Compound  Symmetry  Case  Method  Remark  Result
HF adsorbed on a β-Si3N4(0001) surface terminated with 6.0 OH nm⁻² and 6.0 NH nm⁻²  -  adsorbed as the whole molecule, 0.67 per square nanometre  RPBE-D3//r2SCAN+rVV10  not checked against measurements; the surface is metastable, as it has a lower form  adsorption energy E_ads (negative = exothermic) -0.44 eV
dissociative (e,2e) reaction of gas-phase GeF2Br2 leading to neutral GeFBr2 and the F⁺ ion  -  -  r2SCAN-D4//ωB97X-D3(BJ)  not checked against measurements  thermochemical threshold E_th(0 K) 22.49 eV
amorphous InGaZnO4 of low density (5.53 g/cm³)  -  O atom (bonded to 1 In, 1 Ga and 1 Zn at 1.91 to 2.06 Å), defect-free, quenched sample 1  LAK on r2SCAN geometries  such values missed their lab check; a learned potential made the glass  ¹⁷O C_Q 3.04 MHz
Ge  #227  Bi solute atom at an Ge lattice site, coherent TB on (111),, defect charge +1, its bulk site taken as zero  HSE06 on r2SCAN geometries (VASP)  not checked against measurements  site energy at 1.2 Å from the fault center (hexagonal stacking) -0.063 eV; site energy ΔE in a cubic (ABC) stacking environment, 2.1 Å from the central plane of the planar defect -0.017 eV
AlCu  #12  aluminum self-interstitial, lowest-energy non-dumbbell interstitial found, in an open site, β = 125°  PBEsol + dilute-defect thermodynamics with r2SCAN vibrations  not checked against measurements  log₁₀ of the thermal-equilibrium defect concentration per lattice site at 400 °C at exact stoichiometry -11.1; log10 c_eq (per lattice site) at 400 °C, Al-rich by 0.2 at.% -10.5; log10 c_eq (per lattice site) at 400 °C, Cu-rich by 0.2 at.% -11.6
fluorinated bixbyite In2O3(111) surface (3.4 bridging F/nm²)  -  surface In atom (bonded to 5 O; 1.5 Å below the surface's top heavy atom; one of 6 alike)  HSE06 ΔSCF on r2SCAN+rVV10 geometries  its lab check passed, but had no case like this  XPS chemical shift of In 3d5/2 from the substrate component 0.50 eV
the reactant complex of the gas-phase reaction HfCpCl3 + Si(NH2)(OSiH3)3 → Hf(NH2)Cl3 + Si(OSiH3)3(cyclo[CHCHCHCHCH])  -  singlet; second reactant: a molecular model of an amino group on oxide; surface modeled: silicon oxynitride  ωB97X-D3(BJ)  -  S − ΣS(free reactants) at 298 K, 1 bar -241.6 J/(mol K); sum of Hirshfeld charges on the atoms of the first reactant -0.11 e
amorphous In-Ga-Zn-O (In:Ga:Zn = 1:3:2)  -  Ga atom (bonded to 4 O; 3.26 Å from the defect) at an O vacancy (charge 0; the missing O was bonded to 3 Ga; nearest metals Ga at 1.4 Å, Ga at 1.6 Å, Ga at 3.3 Å, Zn at 3.3 Å and Zn at 3.3 Å)  LAK on r2SCAN geometries  such values missed their lab check; a learned potential made the glass  ⁷¹Ga QCC (C_Q) -9.7 MHz